First-principles data

| crystal | space group | case | method | remark | specific surface energy [J/m^2] |
|---|---|---|---|---|---|
| LaRu2GeSi | I4mm | (1 0 0) face, 4.2 Å film | HSE12 | doubtful: it includes the strain energy of another functional's geometry | 2.1 |
| Cu2CdGeSSe3 | Cm | (010) surface, 16.0 Å film | BEEF-vdW | doubtful: it includes the strain energy of another functional's geometry | 0.5 |